Calculated properties

ωB97X-D3(BJ) run on transition state of the gas-phase reaction Ru(C2H5)Cp(CO) + Si(OH)(NH2)3 → RuH(OSi(NH2)3)(C2H5)Cp(CO), singlet path; second reactant: a molecular model of a silanol on nitride; surface modeled: silicon nitride finished: interatomic distance R(H-O) of the cleaving bond = 1.46 Å, MBO of the breaking H–O bond = 0.21, incipient Ru–H bond distance = 1.59 Å, forming-bond Ru-H Mayer BO = 0.64, incipient Ru–O bond distance = 2.12 Å, forming-bond Ru-O Mayer BO = 0.45
ωB97X-D3(BJ) run on transition state of the gas-phase reaction Ru(cymene) + Si(OH)4 → RuH(OSi(OH)3)(cymene), singlet path; second reactant: a molecular model of a silanol, in a model with no Si-H; surface modeled: silica; cymene: p-cymene (remark: another of the model's groups binds in the highest saddle, which may lie too low) finished: interatomic distance R(H-O) of the cleaving bond = 1.18 Å, MBO of the breaking H–O bond = 0.48, incipient Ru–H bond distance = 1.73 Å, forming-bond Ru-H Mayer BO = 0.48, incipient Ru–O bond distance = 2.25 Å, forming-bond Ru-O Mayer BO = 0.27
ωB97X-D3(BJ) run on pre-reaction complex of the gas-phase addition MoO2I2 + CH3OH → MoO(CH3O)(OH)I2, spin multiplicity 1 finished: r_H–O (bond cleaved in the reaction) = 0.97 Å, Mayer bond order of the H–O bond broken in the reaction = 0.94, Mo-O internuclear distance for the bond formed in going from reactants to products = 2.40 Å, Mo-O MBO (bond formed on reaction) = 0.25, H-O internuclear distance for the bond formed in going from reactants to products = 3.25 Å, H-O MBO (bond formed on reaction) = 0.00
ωB97X-D3(BJ) run on product complex of the gas-phase silylation Cu(acac)2 + SiH4 → Cu(SiH3)(acac) + Hacac, doublet; Hacac: acetylacetone (enol), acac: acetylacetonate finished: H-O internuclear distance for the bond formed in going from reactants to products = 1.00 Å, H-O MBO (bond formed on reaction) = 0.90
ωB97X-D3(BJ) run on exit-channel complex of the gas-phase CH3CH2OH + Si(OCH3)(OSiH3)3 → CH3OH + Si(OSiH3)3(OCH2CH3) reaction, singlet; second reactant: a molecular model of a methoxy group; surface modeled: silica finished: r_H–O (bond cleaved in the reaction) = 2.03 Å, Mayer bond order of the H–O bond broken in the reaction = 0.03, r_Si–O (bond cleaved in the reaction) = 2.97 Å, Mayer bond order of the Si–O bond broken in the reaction = 0.05, H-O internuclear distance for the bond formed in going from reactants to products = 0.97 Å, H-O MBO (bond formed on reaction) = 0.94
ωB97X-D3(BJ) run on pre-reaction complex of the gas-phase addition WOCl4 + CH3OH → W(CH3O)(OH)Cl4, spin multiplicity 1 finished: r_H–O (bond cleaved in the reaction) = 0.97 Å, Mayer bond order of the H–O bond broken in the reaction = 0.94, W-O internuclear distance for the bond formed in going from reactants to products = 2.38 Å, W-O MBO (bond formed on reaction) = 0.26, H-O internuclear distance for the bond formed in going from reactants to products = 4.42 Å, H-O MBO (bond formed on reaction) = 0.00
ωB97X-D3(BJ) run on gas-phase reaction MoOCl4 + B(OH)(OSiH3)2 → Mo(OB(OSiH3)2)(OH)Cl4, second reactant: a molecular model of boron's hydroxyl; surface modeled: silica finished: H–O distance in the product (broken bond) = 3.34 Å, Mayer bond order of the broken H-O bond in the product = 0.00, r_Mo–O (new bond, product geometry) = 1.81 Å, MBO of the newly formed Mo–O bond in the product = 1.10, r_H–O (new bond, product geometry) = 0.97 Å, MBO of the newly formed H–O bond in the product = 0.91
ωB97X-D3(BJ) run on transition state of the gas-phase reaction Mo(cyclo[CH2CHCHCHCHCHCH])(CO)2 + SiF(OH)(OSiH3)2 → MoH(cyclo[CH2CHCHCHCHCHCH])(OSiF(OSiH3)2)(CO)2, singlet path; second reactant: a molecular model of a silanol beside a fluoride; surface modeled: silica finished: interatomic distance R(H-O) of the cleaving bond = 1.40 Å, MBO of the breaking H–O bond = 0.23, incipient Mo–H bond distance = 1.70 Å, forming-bond Mo-H Mayer BO = 0.54, incipient Mo–O bond distance = 2.20 Å, forming-bond Mo-O Mayer BO = 0.37